Compound & Space group & Method & Remark & Formation energy per atom [eV atom⁻¹] \\
\hline
La2Fe17 & R-3m & r2SCAN meta-GGA & doubtful: it includes the strain energy of another functional's geometry & 0.1 \\
niobium telluride Nb3Te2 & I4/mmm & r2SCAN+D3(BJ) & - & -0.4 \\